{"compound": "monoclinic Hf2 N3 Y2", "space_group": "C2/m", "system": "neutral nitrogen vacancy defect (next to 3 Hf and 3 Y), calculated in a cell of 35 atoms", "method": "r2SCAN", "density of states N(E) averaged over approximately E_F ± 0.4 eV [states/eV per atom]": 0.397}
{"compound": "orthorhombic N1 Te1 Ti3", "space_group": "Cmcm", "system": "neutral titanium vacancy defect (site 1 of 2), calculated in a cell of 30 atoms", "method": "optPBE-vdW", "density of states N(E) averaged over approximately E_F ± 0.4 eV [states/eV per atom]": 0.736}
{"compound": "tetragonal Ag1 Zn2 Zr3", "space_group": "P4/mmm", "system": "neutral silver on the zirconium site (13-fold site), calculated in a cell of 24 atoms", "method": "PBEsol", "density of states N(E) averaged over approximately E_F ± 0.4 eV [states/eV per atom]": 0.775}
{"compound": "Sc4GeSe3", "space_group": "I4/mmm", "method": "HISS", "density of states N(E) averaged over approximately E_F ± 0.4 eV [states/eV per atom]": 0.316}
{"compound": "CdHgOSe", "space_group": "Pca21", "system": "Au substituting for Hg, 1 in 8", "method": "r2SCAN", "density of states N(E) averaged over approximately E_F ± 0.4 eV [states/eV per atom]": 0.138}
{"compound": "orthorhombic Ba4 Ga1 O1", "space_group": "Pmn2_1", "system": "neutral oxygen vacancy defect, calculated in a cell of 24 atoms", "method": "optPBE-vdW", "density of states N(E) averaged over approximately E_F ± 0.4 eV [states/eV per atom]": 1.016}
{"compound": "orthorhombic Hf5 Ir1 Ni2", "space_group": "Fmmm", "system": "neutral iridium vacancy defect, calculated in a cell of 32 atoms", "method": "r2SCAN", "density of states N(E) averaged over approximately E_F ± 0.4 eV [states/eV per atom]": 0.959}
{"compound": "cubic TiAl3", "system": "tungsten atom occupying a titanium lattice site, with 25% tungsten", "method": "r²SCAN+SOC", "density of states N(E) averaged over approximately E_F ± 0.4 eV [states/eV per atom]": 0.584}
{"compound": "trigonal C1 N1 Ta2", "space_group": "P-3m1", "system": "neutral tantalum vacancy defect (next to 3 C and 3 N), calculated in a cell of 32 atoms", "method": "HSE06", "density of states N(E) averaged over approximately E_F ± 0.4 eV [states/eV per atom]": 0.303}
{"compound": "tetragonal As2 Co1 La1", "space_group": "P4/nmm", "system": "neutral arsenic on the cobalt site, calculated in a cell of 32 atoms", "method": "r²SCAN+rVV10", "density of states N(E) averaged over approximately E_F ± 0.4 eV [states/eV per atom]": 0.501, "degree of spin polarisation around E_F [%]": -6.04, "total magnetization of the cell [μ_B]": 8.485, "largest local spin magnetic moment μ_spin [μ_B]": 1.381}
{"compound": "cubic Laves phase CePt2", "system": "cobalt atom occupying a platinum lattice site, 1 out of 16", "method": "PBEsol", "density of states N(E) averaged over approximately E_F ± 0.4 eV [states/eV per atom]": 2.713, "degree of spin polarisation around E_F [%]": 34.40, "total magnetization of the cell [μ_B]": 3.398, "largest local spin magnetic moment μ_spin [μ_B]": 0.481}
{"compound": "tetragonal Al3 Ni1 Pt1 Rh1", "space_group": "P4mm", "method": "OFR2", "density of states N(E) averaged over approximately E_F ± 0.4 eV [states/eV per atom]": 0.397}
{"compound": "orthorhombic C1 N1 Nb2 Ru2", "space_group": "Imma", "method": "HSE06", "density of states N(E) averaged over approximately E_F ± 0.4 eV [states/eV per atom]": 0.385, "VRH shear modulus G [GPa]": 191.2, "E_Hill [GPa]": 476.5, "highest Γ-point phonon frequency of the simulation cell [cm^-1]": 721.9, "polycrystalline Poisson's ratio ν (Hill average)": 0.246, "polycrystalline longitudinal sound velocity [km s⁻¹]": 7.676}
{"compound": "rhombohedral Ge4 Ni1 Pt2", "space_group": "R-3m", "method": "r²SCAN+rVV10", "density of states N(E) averaged over approximately E_F ± 0.4 eV [states/eV per atom]": 0.346}
{"compound": "Sr3Cu9Al2", "space_group": "C2/m", "system": "Zn substituting for Cu (4-fold site), 1 in 18", "method": "r²SCAN+rVV10", "density of states N(E) averaged over approximately E_F ± 0.4 eV [states/eV per atom]": 0.426}
{"compound": "tetragonal Ga1 Mn1 Ni6", "space_group": "P4/mmm", "system": "chromium atom occupying a manganese lattice site, 1 out of 4", "method": "PBEsol", "density of states N(E) averaged over approximately E_F ± 0.4 eV [states/eV per atom]": 1.088, "degree of spin polarisation around E_F [%]": 11.45, "total magnetization of the cell [μ_B]": 14.67, "largest local spin magnetic moment μ_spin [μ_B]": 3.038}
{"compound": "α-MoB2", "space_group": "P6/mmm", "system": "gadolinium atom occupying a molybdenum lattice site, 1 out of 8", "method": "r²SCAN+SOC", "density of states N(E) averaged over approximately E_F ± 0.4 eV [states/eV per atom]": 0.413, "total magnetization of the cell [μ_B]": 6.041, "largest local spin magnetic moment μ_spin [μ_B]": 6.657, "highest atom-resolved orbital moment m_L in absolute value [μ_B]": 0.004}
{"compound": "Pt5CdP", "space_group": "P4/mmm", "method": "rVV10", "density of states N(E) averaged over approximately E_F ± 0.4 eV [states/eV per atom]": 0.485}
{"compound": "orthorhombic Ag1 Ge4 La2 Pt3", "space_group": "C222", "system": "zinc atom occupying a germanium lattice site (site 3 of 3), 1 out of 12", "method": "SOGGA", "density of states N(E) averaged over approximately E_F ± 0.4 eV [states/eV per atom]": 0.487}
{"compound": "cubic B1 Cu2 Pd6", "space_group": "Fm-3m", "system": "nickel atom occupying a palladium lattice site, 1 out of 24", "method": "PBEsol", "remark": "doubtful", "density of states N(E) averaged over approximately E_F ± 0.4 eV [states/eV per atom]": 0.693}
{"compound": "NbSn2S6", "space_group": "C2/m", "method": "HSE06+D3(BJ)", "density of states N(E) averaged over approximately E_F ± 0.4 eV [states/eV per atom]": 0.168}
{"compound": "monoclinic Ag2 Sn1", "space_group": "C2/m", "system": "silicon atom occupying a tin lattice site, 1 out of 12", "method": "HSE06", "density of states N(E) averaged over approximately E_F ± 0.4 eV [states/eV per atom]": 0.284}
{"compound": "L12 VCo3", "system": "tungsten atom occupying a vanadium lattice site, 1 out of 8", "method": "HSE06", "density of states N(E) averaged over approximately E_F ± 0.4 eV [states/eV per atom]": 0.407}
{"compound": "Pd2BiO4", "space_group": "P-1", "system": "Pb substituting for Bi, 1 in 4", "method": "PBEsol", "density of states N(E) averaged over approximately E_F ± 0.4 eV [states/eV per atom]": 0.174}
{"compound": "orthorhombic Cu2 Ir5", "space_group": "Immm", "method": "HSE06", "density of states N(E) averaged over approximately E_F ± 0.4 eV [states/eV per atom]": 0.702}
{"compound": "monoclinic C2 Te1 Y4", "space_group": "P2_1/m", "method": "r²SCAN+SOC", "density of states N(E) averaged over approximately E_F ± 0.4 eV [states/eV per atom]": 0.465}
{"compound": "monoclinic As1 Ga2 Sb1", "space_group": "P2_1", "system": "neutral gallium vacancy defect (next to 3 As, 2 Ga and 1 Sb), calculated in a cell of 32 atoms", "method": "PBEsol", "density of states N(E) averaged over approximately E_F ± 0.4 eV [states/eV per atom]": 0.391}
{"compound": "hexagonal Ge3 Hf1 P1 Rh6", "space_group": "P-6m2", "system": "neutral rhodium vacancy defect (11-fold site), calculated in a cell of 33 atoms", "method": "r²SCAN+D3(BJ)+SOC", "density of states N(E) averaged over approximately E_F ± 0.4 eV [states/eV per atom]": 0.423}
{"compound": "Ta2TiO6", "space_group": "C2/m", "system": "N substituting for O (site 4 of 5), 4.17% N", "method": "r2SCAN", "density of states N(E) averaged over approximately E_F ± 0.4 eV [states/eV per atom]": 0.324, "degree of spin polarisation around E_F [%]": 41.91, "total magnetization of the cell [μ_B]": 6.842, "largest local spin magnetic moment μ_spin [μ_B]": 0.898}
{"compound": "tetragonal Al4 Ru5 Ta1", "space_group": "P4/mmm", "system": "copper atom occupying a ruthenium lattice site (next to 4 Al, 6 Ru and 4 Ta), 1 out of 20", "method": "HSE06", "density of states N(E) averaged over approximately E_F ± 0.4 eV [states/eV per atom]": 0.341}
{"compound": "La9Al3O2", "space_group": "P-3m1", "system": "C substituting for O, 1 in 4", "method": "HSE06", "density of states N(E) averaged over approximately E_F ± 0.4 eV [states/eV per atom]": 0.621}
{"compound": "CaY6Se8", "space_group": "Fm-3m", "method": "AM05", "remark": "doubtful", "density of states N(E) averaged over approximately E_F ± 0.4 eV [states/eV per atom]": 0.420}